{"compound": "(10-10) face of α-quartz SiO2 carrying 7.6 vicinal silanol groups per nm²", "system": "etch step (*O)2Si(OH)2 + H2O(g) → (*O)Si(OH)3 + *OH (H2O breaking the Si-O back bond, with a neighbouring group of the surface as the proton's relay; once the site has reacted with 1 H2O), simulation box with 1.31 nm² in-plane area", "method": "r²SCAN+rVV10", "ΔE_ZPE, adsorbed reactant to TS [eV]": -0.10, "ΔZPE (separated reactants → TS) [eV]": 0.00, "ZPE(adsorbed reactant state) − ZPE(separated reactants) [eV]": 0.11, "ZPE correction to the reaction energy (separated reactants → product) [eV]": 0.08}
{"compound": "diamond(001)-2×1 with the rest of the surface covered by H", "system": "reaction H(g) + F* → HF(g) (abstraction by a radical) at a surface C atom, H on an adjacent C, 1.01 nm² surface cell", "method": "r²SCAN+rVV10", "change in activation energy on including ZPE, with the adsorbed state as the initial state [eV]": -0.01, "ZPE(TS) − ZPE(separated reactants) [eV]": 0.01, "change in the pre-reaction adsorption energy on including ZPE [eV]": 0.02, "zero-point energy correction to the reaction energy from the separated reactants to the separated products [eV]": 0.15}
{"compound": "H-Si(100) surface (2×1, 1 H on each dimer atom)", "system": "etch step (*Si)2(*SiH)Si• + C2F6(g) → (*Si)2(*SiH)SiF + CF3(CF2)(g) (the dangling bond taking F from C2F6), simulation box with 1.18 nm² in-plane area", "method": "r²SCAN+rVV10", "ΔE_ZPE, adsorbed reactant to TS [eV]": -0.08, "ΔZPE (separated reactants → TS) [eV]": -0.06, "ZPE(adsorbed reactant state) − ZPE(separated reactants) [eV]": 0.02, "zero-point energy correction to the reaction energy from separated reactants to separated products [eV]": -0.05}
{"compound": "hydroxylated β-Ga2O3(010) with 5.8 terminal and 5.8 bridging OH/nm²", "system": "reaction O-InEt2* + H2O → O-InEt(OH)* + C2H6 (co-reactant's ligand exchange; following O-H* + InEt3 → O-InEt2* + C2H6; the grafted In is bonded to one O and two OH of the surface), slab model with a 1.37 nm² lateral cell", "method": "r²SCAN+rVV10", "remark": "the saddle covers only a later part of the step", "change in activation energy on including ZPE, with the adsorbed state as the initial state [eV]": -0.14, "ZPE(TS) − ZPE(separated reactants) [eV]": 0.00}
{"compound": "bare Ta(110)", "system": "reaction Co(C5H5)(CO)* → Co(C5H5)* + CO* (further dissociation; following CoCp(CO)2 → Co(C5H5)(CO)* + CO*; the grafted Co is bonded to four Ta of the surface), 1.23 nm² cell", "method": "r²SCAN+rVV10", "remark": "a structure isn't fully relaxed; the saddle may be that of another motion", "zero-point energy correction to the activation energy [eV]": -0.02}
{"compound": "bare Co(0001) facet", "system": "reaction CCTBA → CO* + C11H10Co2O5* (dissociative adsorption), slab model with a 0.84 nm² lateral cell", "method": "r²SCAN+rVV10", "remark": "crowded by its periodic images", "change in activation energy on including ZPE, with the adsorbed state as the initial state [eV]": -0.02, "ZPE(TS) − ZPE(separated reactants) [eV]": -0.13}
{"compound": "Si0.5Ge0.5(100)-2×1 capped with one Cl per dimer atom", "system": "etch step (*Ge)SiCl3 + Cl(g) → *Ge• + SiCl4(g) (Cl• breaking the last Si-Ge back bond, from the Si side; once the site has reacted with 2 Cl2), at a site where one Si atom starts bonded to Cl at 2.07, Cl at 2.07, Cl at 2.09, Cl at 2.68, Ge at 2.55 Å, 1.22 nm² cell", "method": "r²SCAN+rVV10", "remark": "includes the strain of a crowded layer; one random arrangement of the alloy", "ZPE(TS) − ZPE(adsorbed state) [eV]": 0.00}
{"compound": "amorphous-phase Al2O3 with a clean, unfunctionalized surface", "system": "etch step (*Br)(*O)(*OH)2AlBr2 → the surface without it + AlBr3(g) (AlBr3 leaving; once the site has reacted with 3 HBr), at the Al that starts bonded to O at 1.86, O at 1.92, O at 1.96, Br at 2.42, Br at 2.60 and Br at 2.65 Å, whose 1.92 Å bond breaks, whose 1.86 Å bond breaks, whose 1.96 Å bond breaks, 1.11 nm² cell", "method": "r²SCAN+rVV10", "remark": "one patch of a glass that a learned potential made; the saddle covers only part of the step; the saddle may be that of another motion", "ZPE correction to the activation barrier [eV]": -0.02}
{"compound": "bare AlN(10-10)", "system": "reaction Al(CH3)3(g) → Al(CH3)2* + CH3* (dissociative adsorption; Al(CH3)2 goes to the N atom and CH3 to the Al atom) at two top atoms that face each other across a trough (bare Al and bare N), slab model with a 1.23 nm² lateral cell", "method": "r²SCAN+rVV10", "remark": "the saddle may be that of another motion", "change in activation energy on including ZPE, with the adsorbed state as the initial state [eV]": -0.01, "ZPE(TS) − ZPE(separated reactants) [eV]": 0.00}
{"compound": "amorphous Si3N4 substrate covered with NH2 at 4.3 per nm² and NH at 4.3 per nm²", "system": "etch step (*N)2(*NH)Si(NH2) + HF(g) + NH3(g) → (*N)(*NH)SiF(NH2) + *NH + NH3(g) (HF breaking the Si-N back bond (to *N), with NH3 as the proton's relay), initial coordination shell of the reacting Si: 4 N at 1.71, 1.71, 1.81 and 1.85 Å, scissile bond 1.81 Å, supercell area 1.16 nm²", "method": "r²SCAN+rVV10", "remark": "a proton is already shared or passed in the adsorbed state; one patch of a glass that a learned potential made; one site of one small amorphous model; the surface is metastable, as it has a lower form", "ΔE_ZPE, adsorbed reactant to TS [eV]": 0.02, "ZPE correction to the coadsorption energy of both molecules before reaction [eV]": 0.17}
{"compound": "Cl-Ge(100) surface (2×1, 1 Cl on each dimer atom)", "system": "etch step (*Ge)2GeCl2 + H2O(g) → (*Ge)GeCl2(OH) + *GeH (H2O breaking the Ge-Ge back bond; once the site has reacted with 1 Cl2), simulation box with 1.28 nm² in-plane area", "method": "r²SCAN+rVV10", "remark": "includes the strain of a crowded layer; the saddle covers only a later part of the step", "ΔE_ZPE, adsorbed reactant to TS [eV]": -0.14, "ΔZPE (separated reactants → TS) [eV]": -0.07}
{"compound": "m-HfO2(-111) (clean)", "system": "reaction GaEt3 → GaEt2* + Et* (dissociative adsorption), slab model with a 1.31 nm² lateral cell", "method": "r²SCAN+rVV10", "change in activation energy on including ZPE, with the adsorbed state as the initial state [eV]": -0.02, "ZPE(TS) − ZPE(separated reactants) [eV]": -0.03, "change in the pre-reaction adsorption energy on including ZPE [eV]": -0.01, "zero-point energy correction to the reaction energy from the separated reactants to the product [eV]": -0.02}
{"compound": "bare GeO2 rutile (110)", "system": "etch step *GeCl2 + HCl(g) → *GeCl2-Cl + H (on 1 O) (HCl splitting its H-Cl bond; once the site has reacted with 2 HCl), simulation box with 1.07 nm² in-plane area", "method": "r²SCAN+rVV10", "remark": "sensitive to the slab's thickness", "ΔE_ZPE, adsorbed reactant to TS [eV]": -0.06, "ΔZPE (separated reactants → TS) [eV]": 0.00, "ZPE(adsorbed reactant state) − ZPE(separated reactants) [eV]": 0.05}
{"compound": "bare Pt(111) facet", "system": "reaction TiCl4 → TiCl3* + Cl* (dissociative adsorption), slab model with a 1.07 nm² lateral cell", "method": "r²SCAN+rVV10", "remark": "its electronic state is in doubt", "change in activation energy on including ZPE, with the adsorbed state as the initial state [eV]": -0.01, "ZPE(TS) − ZPE(separated reactants) [eV]": 0.00, "change in the pre-reaction adsorption energy on including ZPE [eV]": 0.01, "zero-point energy correction to the reaction energy from the separated reactants to the product [eV]": 0.00}
{"compound": "amorphous Ta2O5 with 4.7 OH per nm²", "system": "etch step *Ta + *OH + HF(g) → *Ta-F + H2O(g) (HF turning OH into H2O), at a site with one Ta that starts bonded to O at 1.90, O at 1.90, O at 1.90, O at 2.04, O at 2.09 and O at 2.10 Å, 1.27 nm² cell", "method": "r²SCAN+rVV10", "remark": "one patch of a glass that a learned potential made; other bonds change too; the saddle covers only a later part of the step; the surface is metastable, as it has a lower form", "ΔE_ZPE, adsorbed reactant to TS [eV]": -0.03}
{"compound": "H:GaP(001)-2×2", "system": "reaction Ga(C2H5)3(g) + H* → Ga(C2H5)2* + C2H6(g) (exchange with a surface group; the molecule's C atom bonds to the surface group's H atom, and the rest of the molecule stays on the surface) at a surface P atom, 1 H/dimer, cell area 1.18 nm²", "method": "r²SCAN+rVV10", "change in activation energy on including ZPE, with the adsorbed state as the initial state [eV]": -0.06, "ZPE(TS) − ZPE(separated reactants) [eV]": -0.06, "change in the pre-reaction adsorption energy on including ZPE [eV]": 0.01, "zero-point energy correction to the reaction energy from the separated reactants to the separated products [eV]": 0.07}